Formula	Symmetry	Case	Theory	Remark	Result
BaSm2CoO5	Imm2	-	hybrid DFT (HSE06)	4f moments left out	magnetization M 0.0 μB per atom
AgZn2InTe4	I-42m	-	DFT (r2SCAN)	-	phononic thermal conductivity κph parallel to the crystallographic a axis at room temperature from the BTE at the r2SCAN level 3.85 W m-1 K-1; r2SCAN lattice thermal conductivity κL in the b direction at room temperature from the phonon Boltzmann equation 3.85 W m-1 K-1; lattice thermal conductivity along the c axis at room temperature (BTE, r2SCAN) 3.62 W m-1 K-1; mean free path above which phonons carry half of the heat at room temperature (Boltzmann transport, r²SCAN) 111.0 nm; mean κ_lat at room temperature with no phonon–isotope scattering (r2SCAN phonon BTE) 3.80 W m-1 K-1; four-phonon scattering rate of heat-carrying phonons normalized to their total rate at room temperature (Boltzmann equation, r2SCAN functional) 21.0 %
LaGaSe2	R-3m	temperature: 600, bands: hse06, carriers: holes, doping: 19	phonons at Γ and the response to a field (r2SCAN)	-	static dielectric constant used in AMSET 34.7; effective PO phonon energy ħω_PO 18 meV
In3AsSe2	I4/mmm	-	r2SCAN+rVV10	-	magnetization M 0.0 μB per atom